Calculated properties

- amorphous HfO<sub>2</sub> with 6.7 OH per 100 Å² of surface, HfCl4 adsorbed on a full inhibitor layer of trichloro(propyl)silane (bound by Si(nPr)Cl3 + H* → SiC3H7Cl2* + HCl; 2.5 per nm²), less one molecule per cell,, 1.19 nm² surface unit cell: ωB97M-V//r²SCAN+rVV10 (remark: not checked against measurements; one patch of a glass that a learned potential made) energy change on adsorption of the intact molecule (negative if bound) -2.16 eV